DFT results

r2SCAN+U run on NbFeI6 in C2 finished: ΔEf = -0.43 eV per atom
r2SCAN run on Lu2SrO4 in Cmcm finished: D_calc = 8.45 g cm⁻³, E_compound − E_competing phases = 33 meV per atom, atomisation energy per atom = 6.72 eV per atom
r2SCAN+D4 run on PCl5 in P6_3/mmc finished: calculated direct band gap = 2.34 eV
r2SCAN run on Mn2NbH7 in Cc finished: atomic volume = 7.9 Å^3/atom
HSE06 run on LuSiNS2 in P2_1 finished: calculated direct band gap = 1.64 eV, D_calc = 5.29 g cm⁻³
r2SCAN run on PtCa2 in Pnma finished: D_calc = 5.86 g cm⁻³, E_compound − E_competing phases = 12 meV per atom, atomisation energy per atom = 4.09 eV per atom, DOS at EF = 0.32 per eV per atom
r2SCAN+rVV10 run on PbHgRh in P4/mbm finished: atomic volume = 21.2 Å^3/atom
r2SCAN run on Mn2Sr3As2Te2 in R-3m finished: highest magnetic moment on any atom = 4.15 μ_B, μ_0M_s = 0.00 T, energy advantage of parallel spin alignment over the best alternative arrangement = -243.4 meV per magnetic atom
r2SCAN+rVV10 run on WAgCs2Cl6 in Fm-3m finished: ΔEf = -1.53 eV per atom
r2SCAN run on Cs2PdC2 in P-3m1 finished: ΔEf = -0.05 eV per atom
r2SCAN+U run on CrSrO3 in P3_121 finished: ΔEf = -2.63 eV per atom
r2SCAN run on In3Ho5 in P4/mbm (remark: 4f moments left out; the magnetic order is undecided) finished: highest magnetic moment on any atom = 0.20 μ_B, μ_0M_s = 0.04 T, spin polarization ratio at the Fermi energy (absolute value) = 3 %
r2SCAN+U run on VBr3 in R-3c finished: atomic volume = 25.9 Å^3/atom
r2SCAN run on U2La2O9 in P-3m1 finished: shear modulus = 52 GPa
r2SCAN run on Be2CaSb2 in P-3m1 finished: ΔEf = -0.40 eV per atom
HSE06 run on TaBiO3S in Cmcm finished: calculated band gap Eg = 1.33 eV